{"formula": "shorted thin-film capacitor of wurtzite-structured Zn0.67Mg0.33O(0001) with N-terminated HfN(111) as top and bottom electrodes", "case": "8 cation layers thick, ordered alloy with minority cations in zigzag chains, rock-salt HfN strained to match the film, abrupt interfaces, single domain", "xc": "RPBE on r2SCAN+rVV10 geometries", "remark": "not checked against measurements; an electrode reconstructed; a band edge is near the Fermi level in r2SCAN+rVV10, so carriers may spill into the film", "out-of-plane electric field in the film (negative if it opposes the polarization) [MV/cm]": -3.3}
{"formula": "a shorted capacitor of polar (Pca21) Hf0.5Zr0.5O2 (001) between Si-ended CoSi2(001) electrodes", "case": "8 cation planes thick, ordered alloy, fluorite-type CoSi2 strained to fit the film, abrupt single-domain model, polarization counted from cubic fluorite, with 1/2 F added for each outermost cation at its top interface, polarized toward the top interface", "xc": "TASK on r2SCAN+rVV10 geometries", "remark": "not checked against measurements; the electrode is strained by up to 5.1%", "out-of-plane electric field in the film (negative if it opposes the polarization) [MV/cm]": 0.0}
{"formula": "a shorted capacitor of wurtzite AlN (0001) between Ti-ended TiN(111) electrodes", "case": "8 cation planes thick, rock-salt TiN strained to fit the film, abrupt single-domain model, with 1/3 N added for each outermost cation at its top interface, polarized toward the top interface", "xc": "r2SCAN+rVV10", "remark": "not checked against measurements", "out-of-plane electric field in the film (negative if it opposes the polarization) [MV/cm]": 5.2}
{"formula": "a shorted capacitor of polar (Pca21) Hf0.5Zr0.5O2 (001) between W(110) electrodes", "case": "8 cation planes thick, ordered alloy, at +2% biaxial strain, bcc W strained to fit the film, abrupt single-domain model, polarization counted from cubic fluorite", "xc": "r2SCAN+rVV10", "remark": "not checked against measurements", "out-of-plane electric field in the film (negative if it opposes the polarization) [MV/cm]": 3.6}